Computed values

monoclinic CaLaBr$_4$ (No. 15) by r2SCAN+rVV10 → mean atomic volume 30 A^3/atom
rhombohedral CrMn$_4$Co$_{10}$Ge$_5$ (No. 166) by DFT (r2SCAN) → Ge 4s electron count per atom (filled states) 1.4, E$_F$-referenced center of mass of the occupied Ge 4s partial DOS -10.06 eV, Ge 4p electron count per atom (filled states) 3.2, E$_F$-referenced center of mass of the occupied Ge 4p partial DOS -4.64 eV
rhombohedral MgAu$_4$Zn$_2$Ga (No. 166) by DFT (r2SCAN) → single-crystal elastic constant C11 157 GPa, single-crystal elastic constant C12 106 GPa, single-crystal elastic constant C13 86.1 GPa, single-crystal elastic constant C33 158 GPa, single-crystal elastic constant C44 9.5 GPa, single-crystal elastic constant C14 -10.6 GPa
MgCr6P4 (P-6m2) by DFT (r2SCAN) → magnesium electric field gradient (V$_{zz}$) 0.23 ×10²¹ V/m², η of the EFG at Mg 0.00, Mg NQCC (absolute value) 1.10 MHz, highest nuclear quadrupole resonance frequency of magnesium 0.331 MHz